Simulation summary

| Compound | System | Theory | Remark | Lower limit of log10 of the uptake rate on Mo(110) over that on HfO2 (400 °C) | Lower limit of log10 of the uptake rate on Mo(110) over that on HfO2 (550 °C) | Upper limit of log10 of the uptake rate on Mo(110) over that on HfO2 (400 °C) | Upper limit of log10 of the uptake rate on Mo(110) over that on HfO2 (550 °C) |
|---|---|---|---|---|---|---|---|
| bare Mo(110) surface relative to amorphous HfO₂ with 6.7 OH nm⁻² | initial uptake of MoCl5 after the inhibitor butanal (100 Pa; a full layer wherever it stays), precursor pressure at the surface 10 Pa | transition-state theory on rev-vdW-DF2//r2SCAN+rVV10 (no better than guessing on published processes) | this method missed its lab check on sticking probabilities; first steps on ideal surfaces, not a film's selectivity; one patch of a glass that a learned potential made; the limits are for a further step that takes 1 s or no time; this approach missed its lab check on selectivity; uptake on HfO2 is rough; uptake on Mo(110) is rough | -9.1 | -10.7 | -5.4 | -5.2 |